DFT results

crystal	symmetry	theory	enthalpy of formation [eV per atom]
LuRbSTe$_2$Zn	Cmcm	r2SCAN+rVV10	-1.4
KB3SeO7	P21/c	r²SCAN	-2.1